Q: What does RPBE give for grain boundary diffusion of S along the Σ7 (321)[-111] symmetric tilt boundary in fcc Cu (remark: the same calculation in r2SCAN missed its lab check)?
A: The energy of substitutional S relative to the lowest-energy S configuration there is 0.00 eV, the relative energy of the substitutional S–vacancy pair on Cu sites, referenced to the most stable S state there is 0.25 eV and the relative stability of the S interstitial/interstitialcy (energy above the lowest-energy S state there) is 0.41 eV.